First-principles data

At the r2SCAN+SOC level, Fe4Pt3Mn (space group Pmmm, no. 47) shows a magnetic moment of 2.16 μB per atom.
In the lab, CoFe (Pm-3m) shows a saturation moment per atom of 2.42 μB (ordered alloy). According to mBEEF, CoFe (space group Pmma) (remark: not the ground state) has a magnetic moment of 2.13 μB per atom.
According to optB88-vdW, Ni10HgAu (space group C2/m, no. 12) (strained +6.75% in shear between [010] and [100]) has a magnetic moment of 0.39 μB per atom.
At the r2SCAN+rVV10 level, MoTiSe4 (space group C2/m) (on the lattice of HfTiSe4) shows a magnetic moment of 0.33 μB per atom.
According to r2SCAN, V2Fe2Co3 (space group R3m, no. 160) has a magnetic moment of 1.44 μB per atom.
According to HSE06, Ag2Cr2SnS6 (space group C2/c, no. 15) has a magnetic moment of 0.55 μB per atom.
At the r2SCAN level, RhCo3Ni2Ga6 (space group I4/mmm, no. 139) ((110) plane strained biaxially by -3%) shows a magnetic moment of 0.27 μB per atom.
According to TASK, MgV2ZrO6 (space group R3, no. 146) (collinear AFM, moments changing sign from one (10-10) plane to the next) has a magnetic moment of 0.00 μB per atom.
According to HSE06, Mn3Sn (space group P6_3/mmc, no. 194) (at 2 gigapascals) has a magnetic moment of 2.61 μB per atom.
According to r2SCAN, Mn2Ti3GaS8 (space group R-3m, no. 166) (remark: not the ground state) has a magnetic moment of 0.89 μB per atom.
At the PBEsol level, GdO2 (space group P4_2/mnm, no. 136) shows a magnetic moment of 2.00 μB per atom.
At the r2SCAN level, MoPF6 (space group R-3, no. 148) shows a magnetic moment of 0.38 μB per atom.
According to r2SCAN, ScCu2O4 (space group I41/a) has a magnetic moment of 0.14 μB per atom.
According to r2SCAN, GaCoF6 (space group R-3, no. 148) (at 7.5 gigapascals) has a magnetic moment of 0.50 μB per atom.
At the HSE06 level, MgIrF6 (space group R-3, no. 148) shows a magnetic moment of 0.12 μB per atom.
At the LDA+U level, Ba2FeF6 (space group I4/mmm) (spins ferromagnetic) shows a magnetic moment of 0.44 μB per atom.